## Nb3S2 (space group I4/mmm, tetragonal)
r2SCAN+rVV10 results
formation enthalpy: -0.89 eV atom⁻¹

## PdIrB(331) surface (space group Fdd2, orthorhombic)
DFT (r2SCAN) results
γ_surf: 2.13 J m-2

## Ga2Au5Ag4 (space group Pbam, orthorhombic)
Meep, on r2SCAN results
WGP ER (λ = 193 nm): 14.7 dB
optical transmission through the wire-grid polarizer (WGP) at 193 nm: 25 %

## CrTlO3 (space group Pnma, orthorhombic)
hybrid DFT (HSE06) results
strongest IR peak position in HSE06: 425 cm⁻¹
HSE06 I_IR of the most intense line: 849 km/mol per formula unit
total IR intensity per unit volume (HSE06): 79.66 km/mol per Å³
strongest IR line intensity normalized to the sum of all IR intensities, calculated with HSE06: 19 %
maximum phonon frequency ω_max at Γ (HSE06, no NAC): 667 cm⁻¹

## ordered Mg0.25Zn0.75Se(331) surface (space group P-43m, cubic)
r2SCAN+rVV10 results
γ_surf: 0.72 J m-2

## beta-U2Na2O7
hybrid DFT (HSE06) results
calculated minimum direct energy gap: 3.70 eV
calculated band-gap energy (incl. SOC): 3.10 eV

## CaCu5-type Ni5La(11-21) surface (space group P6/mmm, hexagonal)
DFT (r2SCAN) results
γ_surf: 1.81 J m-2

## Ru3Rh5 (space group Pmm2)
DFT (r2SCAN) results
cell volume per atom: 13.7 A^3/atom

## AlBaSi5O2N7 (space group P1, triclinic)
hybrid DFT (HSE06) results
calculated energy gap: 5.28 eV

## Mn4Cu3DyO12 (space group Im-3, cubic)
DFT (r2SCAN) results
formation enthalpy: -1.93 eV atom⁻¹

## MoYO3 (space group Pnma, orthorhombic)
Boltzmann equation in r2SCAN+U results
coherence fraction κ_C/κ_L at 300 K (r2SCAN+U, BTE): 30.77 %
mean relative phonon linewidth at 300 K (BTE, r2SCAN+U): 6.58 %

## SnHgK2Te4 (space group I-42m, tetragonal)
hybrid DFT (HSE06) results
formation enthalpy: -0.67 eV atom⁻¹